DFT results

| Crystal | Space group | Theory | Remark | Result |
|---|---|---|---|---|
| LiMg₃IrPtGa₂ | P3̄m1 | r2SCAN+rVV10 | - | average volume per atom 17 Å³ per atom |
| Sc₃Zr₃Ni₂ | Cm | r2SCAN | the magnetic order is undecided | highest magnetic moment on any atom 0.08 μB; spontaneous magnetization 0.03 T; Fermi-level spin polarization magnitude 7 %; ferromagnetic stabilization energy relative to the lowest competing magnetic order 1.3 meV per magnetic atom |